DFT results

reaction Ir(chd)* + O* → Ir(cyclo[CH2CHCHCHCHCH])* + OH* on Ir(111), chd: 1,3-cyclohexadiene / optB88-vdW//rev-vdW-DF2 (remark: the same calculation in rev-vdW-DF2 missed its lab check) / activation barrier from the separately adsorbed reactants: 1.17 eV
reaction of adsorbed Zn(C2H5)2F with adsorbed MoF4 to form adsorbed Mo(C2H5)F4 and Zn(C2H5)F on Mo(110) / optB88-vdW//rev-vdW-DF2 (remark: the same calculation in rev-vdW-DF2 missed its lab check; a bond is so stretched that an adsorbate may be little more than its pieces; the barrier may be far too high, as the path may not begin at the reactant's lowest pose; only an estimate, as no saddle converged) / activation barrier from the separately adsorbed reactants: 1.20 eV
surface reaction Ti(N(CH3)2)2Cl2(ads) + Al(CH3)2(ads) → Ti(N(CH3)2)2Cl(ads) + Al(CH3)2Cl(ads) on aluminum-terminated γ-TiAl(110) / rev-vdW-DF2 (remark: this method missed its lab check) / activation barrier from the separately adsorbed reactants: 0.52 eV
RuHCl3* + H* -> RuCl3* + H2* on Ru (0001) / r2SCAN+rVV10//rev-vdW-DF2 (remark: the same calculation in rev-vdW-DF2 missed its lab check; only an estimate, as no saddle converged; further bonds break past the saddle) / activation barrier from the separately adsorbed reactants: 1.38 eV
CH3CC* + O* -> CH2CC* + OH* on W (110) / optB88-vdW//rev-vdW-DF2 (remark: the same calculation in rev-vdW-DF2 missed its lab check) / activation barrier from the separately adsorbed reactants: 1.80 eV
reaction Mo(N(CH3)2)2* + H* → Mo(N(CH3)2)* + HN(CH3)2* on Si-terminated Mo3Si(110) / rev-vdW-DF2 (remark: this method missed its lab check; the saddle is only one stage's, and another may be higher; DFT didn't follow the whole path) / activation barrier from the separately adsorbed reactants: 1.18 eV
reaction of adsorbed ScCp2Cl with adsorbed Al(C2H5)2 to give adsorbed ScCp2 and adsorbed Al(C2H5)2Cl on the Al/Sc-terminated (111) surface of Al3Sc / optB88-vdW//rev-vdW-DF2 (remark: the same calculation in rev-vdW-DF2 missed its lab check; the path may rise further; only an estimate, as no saddle converged) / activation barrier from the separately adsorbed reactants: 0.57 eV
the reaction Rh(CH2CHCH2)3* + O* → Rh(CH2CHCH2)2* + CH2CH(CH2)O* on Rh(211) / RPBE//rev-vdW-DF2 (remark: a much lower path may exist; only an estimate, as no saddle converged) / activation barrier from the separately adsorbed reactants: 1.31 eV
CH3C(O)NCH* + O* -> CH3C(O)NC* + OH* on Cu (111) / r2SCAN+rVV10//rev-vdW-DF2 (remark: the same calculation in rev-vdW-DF2 missed its lab check) / activation barrier from the separately adsorbed reactants: 0.99 eV
reaction TiBr4* + H* → TiBr3* + HBr* on Si/Ti-terminated C54-TiSi2(131) (axes a < b < c) / optB88-vdW//rev-vdW-DF2 (remark: the same calculation in rev-vdW-DF2 missed its lab check; probably too high; only an estimate, as no saddle converged) / activation barrier from the separately adsorbed reactants: 1.27 eV
surface reaction Si2H6* + I* → SiH3SiH2* + HI* on the Si-terminated (112) surface of tetragonal MoSi2 / RPBE//rev-vdW-DF2 / activation barrier from the separately adsorbed reactants: 1.35 eV
HCOOH* + Cl* -> HCOO* + HCl* on Co (0001) / rev-vdW-DF2 (remark: this method missed its lab check; the top lies below the separated reactants or products) / activation barrier from the separately adsorbed reactants: 0.97 eV